formula	space group	system	theory	remark	log₁₀ c_v for 50% He trapping at 100 °C (c_v in vacancies per host atom)	log₁₀ c_v for 50% He trapping at 400 °C (c_v in vacancies per host atom)	log₁₀ c_v for 50% He trapping at 800 °C (c_v in vacancies per host atom)
iridium dioxide (IrO₂)	P4₂/mnm, No. 136	V_Ir–He complex	PBEsol on rescaled r2SCAN geometries	not checked against measurements	-14.1	-7.8	-5.0
tantalum monocarbide (TaC)	Fm3̄m, No. 225	V_C–He complex	PBEsol on rescaled r2SCAN geometries	not checked against measurements	-30.5	-17.6	-11.6
titanium trialuminide (TiAl₃)	I4/mmm, No. 139	V_Ti–He complex	PBEsol on rescaled r2SCAN geometries	not checked against measurements	-32.6	-18.3	-11.7